{"formula": "monoclinic C6H7NO2S", "sg": "Pc", "xc": "DFT-r2SCAN", "r2SCAN gap without the coupling [eV]": 4.19}
{"formula": "rhombohedral ZnIn2S4", "sg": "R3m", "xc": "DFT-r2SCAN", "r2SCAN gap without the coupling [eV]": 0.57, "measured": "ZnIn2S4 (phase not stated): band gap = 2.59 eV"}
{"formula": "trigonal KSrAsCl6", "sg": "P312", "xc": "DFT-r2SCAN", "r2SCAN gap without the coupling [eV]": 3.83}
{"formula": "orthorhombic Ag2ZnI4", "sg": "Pmn2_1", "xc": "DFT-r2SCAN", "r2SCAN gap without the coupling [eV]": 2.58}
{"formula": "orthorhombic SrCuScSe2S", "sg": "Cmcm", "xc": "DFT-r2SCAN", "r2SCAN gap without the coupling [eV]": 0.97}
{"formula": "Lu(OH)3", "sg": "R-3", "xc": "DFT-r2SCAN", "r2SCAN gap without the coupling [eV]": 5.11}
{"formula": "BaGaAlTe4", "sg": "P4/nbm", "xc": "DFT-r2SCAN", "r2SCAN gap without the coupling [eV]": 1.33}
{"formula": "Ca2ZrSi4O12", "sg": "P21/m", "xc": "DFT-r2SCAN", "r2SCAN gap without the coupling [eV]": 5.62}
{"formula": "monoclinic SrBe2H6", "sg": "C2/m", "xc": "DFT-r2SCAN", "r2SCAN gap without the coupling [eV]": 3.54}
{"formula": "rhombohedral Ba2SrUO6", "sg": "R-3", "xc": "DFT-r2SCAN", "r2SCAN gap without the coupling [eV]": 2.53}
{"formula": "rhombohedral Li3BaReN3", "sg": "R-3", "xc": "DFT-r2SCAN", "r2SCAN gap without the coupling [eV]": 0.98}
{"formula": "rhombohedral CsZn2SbBr8", "sg": "R-3", "xc": "DFT-r2SCAN", "r2SCAN gap without the coupling [eV]": 2.95}
{"formula": "rhombohedral Li2CaP2O7", "sg": "R32", "xc": "DFT-r2SCAN", "r2SCAN gap without the coupling [eV]": 5.75}
{"formula": "monoclinic Ca2SnO2S2", "sg": "C2/m", "xc": "DFT-r2SCAN", "r2SCAN gap without the coupling [eV]": 2.76}
{"formula": "monoclinic BiO2", "sg": "C2/c", "xc": "DFT-r2SCAN", "r2SCAN gap without the coupling [eV]": 1.64, "measured": "optical gap = 2.0 eV (monoclinic, powder, UV-Vis diffuse reflectance)"}
{"formula": "orthorhombic Ba2ZrSeS3", "sg": "Immm", "xc": "DFT-r2SCAN", "r2SCAN gap without the coupling [eV]": 0.83}
{"formula": "KTlGeSe3", "sg": "C2/m", "xc": "DFT-r2SCAN", "r2SCAN gap without the coupling [eV]": 1.49}
{"formula": "monoclinic CsSnICl2", "sg": "P2_1/m", "xc": "DFT-r2SCAN", "r2SCAN gap without the coupling [eV]": 2.62}
{"formula": "orthorhombic C4H6N8O4", "sg": "Fdd2", "xc": "DFT-r2SCAN", "r2SCAN gap without the coupling [eV]": 3.46}
{"formula": "monoclinic Li2NiO3", "sg": "C2/m", "xc": "DFT-r2SCAN", "r2SCAN gap without the coupling [eV]": 1.52}
{"formula": "Sb2SeSI2", "sg": "Pm", "xc": "DFT-r2SCAN", "r2SCAN gap without the coupling [eV]": 1.43}
{"formula": "Rb2ZnO2", "sg": "Ibam", "xc": "DFT-r2SCAN", "r2SCAN gap without the coupling [eV]": 2.61}
{"formula": "rhombohedral K2TlAlF6", "sg": "R-3", "xc": "DFT-r2SCAN", "r2SCAN gap without the coupling [eV]": 5.53}
{"formula": "monoclinic La2MgNiO6", "sg": "C2/m", "xc": "DFT-r2SCAN", "r2SCAN gap without the coupling [eV]": 1.61}